DFT results

## Al2S2SeTeZn [P1, triclinic], fixed ZnGa2S2TeSe cell
DFT (r2SCAN) results
m_h* (harmonic average over directions): 0.992 m_e
50th-percentile optical transition energy: 6.157 eV